compound & case & functional & remark & result \\
\hline
Ge(100)-(2×1) slab with one OH at the same end of every dimer in a row and one H at the opposite end & Si atom (in Cl3Si; bonded to 3 Cl, and to O of the surface) of reacted SiHCl3 (split into Cl3HOSi (with OH from the slab, with no bond to the surface) and H (on Ge)), coverage 0.78 per nm² & r2SCAN ΔSCF on r2SCAN+rVV10 geometries & not checked against measurements; other products may be lower & core-level Si 2p3/2 binding-energy shift (relative to Si bonded to H and 3 Cl in gaseous SiHCl3) -1.24 eV; initial-state part of the Si 2p3/2 shift (relative to Si bonded to H and 3 Cl in gaseous SiHCl3) -0.06 eV; final-state (screening) part of the Si 2p3/2 shift (relative to Si bonded to H and 3 Cl in gaseous SiHCl3) -1.18 eV \\
bare Cu(111) & Si atom (bonded to 3 Cl, and to Cu of the surface) of intact adsorbed SiCl3, coverage 1.14 per nm² & PBEsol ΔSCF on r2SCAN+rVV10 geometries & not checked against measurements & core-level Si 2p3/2 binding-energy shift (relative to Si bonded to 4 H in gaseous SiH4, after adding the adsorbate-free surface's work function) -0.69 eV \\
pristine molybdenum (110) substrate & Si atom (bonded to 3 H and N, and to 2 Mo of the surface) of intact adsorbed SiH3(NEt2), coverage 0.89 per nm² & r2SCAN ΔSCF on r2SCAN+rVV10 geometries & not checked against measurements; at best metastable, as a reacted form is lower & core-level Si 2p3/2 binding-energy shift (relative to Si bonded to 3 H and N in gaseous SiH3(NEt2), after adding the adsorbate-free surface's work function) -1.60 eV; initial-state part of the Si 2p3/2 shift (relative to Si bonded to 3 H and N in gaseous SiH3(NEt2), after adding the adsorbate-free surface's work function) 1.47 eV; final-state (screening) part of the Si 2p3/2 shift (relative to Si bonded to 3 H and N in gaseous SiH3(NEt2), after adding the adsorbate-free surface's work function) -3.07 eV \\
pristine platinum (111) substrate & Si atom (in C5H16NSi2; bonded to N and 3 C) of reacted SiMe3(NHSiMe3) (split into C5H16NSi2 (on Pt) and CH3 (on Pt)), coverage 0.94 per nm² & r2SCAN ΔSCF on r2SCAN+rVV10 geometries & not checked against measurements; other products may be lower & core-level Si 2p3/2 binding-energy shift (relative to Si bonded to N and 3 C in gaseous SiMe3(NHSiMe3), after adding the adsorbate-free surface's work function) 0.35 eV; initial-state part of the Si 2p3/2 shift (relative to Si bonded to N and 3 C in gaseous SiMe3(NHSiMe3), after adding the adsorbate-free surface's work function) 2.06 eV; final-state (screening) part of the Si 2p3/2 shift (relative to Si bonded to N and 3 C in gaseous SiMe3(NHSiMe3), after adding the adsorbate-free surface's work function) -1.71 eV \\
pristine cobalt (0001) substrate & Si atom (in C5H16NSi2; bonded to N and 3 C) of reacted SiMe3(NHSiMe3) (split into C5H16NSi2 (on Co) and CH3 (on Co)), coverage 0.68 per nm² & r2SCAN ΔSCF on r2SCAN+rVV10 geometries & not checked against measurements; other products may be lower & core-level Si 2p3/2 binding-energy shift (relative to Si bonded to N and 3 C in gaseous SiMe3(NHSiMe3), after adding the adsorbate-free surface's work function) -0.28 eV; initial-state part of the Si 2p3/2 shift (relative to Si bonded to N and 3 C in gaseous SiMe3(NHSiMe3), after adding the adsorbate-free surface's work function) 1.45 eV; final-state (screening) part of the Si 2p3/2 shift (relative to Si bonded to N and 3 C in gaseous SiMe3(NHSiMe3), after adding the adsorbate-free surface's work function) -1.73 eV \\
bare TiN(100) surface & Si atom (in SiH3; bonded to 3 H, and to N of the surface) of the adsorbed product of the step SiH3(NSi2H6) → SiH3* + NSi2H6*, coverage 0.86 per nm² & PBEsol ΔSCF on r2SCAN+rVV10 geometries & not checked against measurements; the program warned about the relaxation's electronic state; the product may have lower forms & core-level Si 2p3/2 binding-energy shift (relative to Si bonded to 3 H and N in gaseous SiH3(NSi2H6), after adding the adsorbate-free surface's work function) -2.62 eV \\
(101̄0)-oriented AlN whose outermost Al atoms each carry one OH and whose outermost N atoms each carry one H & Si atom (in Cl5Si2; bonded to 2 Cl and Si, and to O of the surface) of the adsorbed product of the step O-H* + Si2Cl6 → O-Si(SiCl3)Cl2* + HCl (SiCl3 = trichlorosilyl), coverage 1.08 per nm² & PBEsol ΔSCF on r2SCAN+rVV10 geometries & not checked against measurements; the surface is metastable, as it has a lower form; the product may have lower forms & core-level Si 2p3/2 binding-energy shift (relative to Si bonded to 3 Cl and Si in gaseous Si2Cl6) -1.81 eV \\
β-Si3N4(10-10) with 4.5 NH2 and 4.5 NH per nm² & Si atom (bonded to 2 H and 2 Cl, and to 2 N of the surface) of intact adsorbed SiH2Cl2, coverage 0.76 per nm² & PBEsol ΔSCF on r2SCAN+rVV10 geometries & not checked against measurements & core-level Si 2p3/2 binding-energy shift (relative to Si bonded to 2 H and 2 Cl in gaseous SiH2Cl2) -3.50 eV \\
α-cristobalite SiO₂(101) with 4.9 Q³ silanols/nm² & Si atom (in C2H9N2Si; bonded to H and 2 N, and to O of the surface) of the adsorbed product of the step O-SiH(NMe2)2* + NH3 → O-SiH(NH2)(NMe2)* + HNMe2 (earlier: SiH(NMe2)3 binds at O-H and loses NMe2 as HNMe2), coverage 0.61 per nm² & r2SCAN ΔSCF on r2SCAN+rVV10 geometries & not checked against measurements; the product may have lower forms & core-level Si 2p3/2 binding-energy shift (relative to Si bonded to H and 3 N in gaseous SiH(NMe2)3) 1.43 eV; initial-state part of the Si 2p3/2 shift (relative to Si bonded to H and 3 N in gaseous SiH(NMe2)3) 1.71 eV; final-state (screening) part of the Si 2p3/2 shift (relative to Si bonded to H and 3 N in gaseous SiH(NMe2)3) -0.28 eV \\
distorted cubic TaN(100) without adsorbates & Si atom (bonded to 4 Cl, and to Ta of the surface) of intact adsorbed SiCl4, coverage 0.65 per nm² & RPBE ΔSCF on r2SCAN+rVV10 geometries & not checked against measurements; the thin slab distorts; the surface is metastable, as it has a lower form; partly dissociated, with a bond stretched by over 18%; the slab is probably too thin, so it may be 0.4 eV off; at best metastable, as a reacted form is lower & core-level Si 2p3/2 binding-energy shift (relative to Si bonded to 4 Cl in gaseous SiCl4, after adding the adsorbate-free surface's work function) -4.97 eV \\
hydroxyl-covered wurtzite-type ZnO(0001) bearing 5.6 bridge-bonded OH groups per square nanometer & Si atom (bonded to H and 3 Cl, and to O of the surface) of intact adsorbed SiHCl3, coverage 0.92 per nm² & r2SCAN ΔSCF on r2SCAN+rVV10 geometries & not checked against measurements; the slab has an unscreened polarization field; at best metastable, as a reacted form is lower; a bond of the surface opens & core-level Si 2p3/2 binding-energy shift (relative to Si bonded to H and 3 Cl in gaseous SiHCl3) -3.40 eV; initial-state part of the Si 2p3/2 shift (relative to Si bonded to H and 3 Cl in gaseous SiHCl3) -1.97 eV; final-state (screening) part of the Si 2p3/2 shift (relative to Si bonded to H and 3 Cl in gaseous SiHCl3) -1.43 eV \\
bare TiO₂ rutile (110) surface & Si atom (in SiH3; bonded to 3 H, and to O of the surface) of the adsorbed product of the step SiH3(NiPr2) → SiH3* + NiPr2*, coverage 0.87 per nm² & PBEsol ΔSCF on r2SCAN+rVV10 geometries & not checked against measurements; the product may have lower forms & core-level Si 2p3/2 binding-energy shift (relative to Si bonded to 3 H and N in gaseous SiH3(NiPr2)) 0.56 eV \\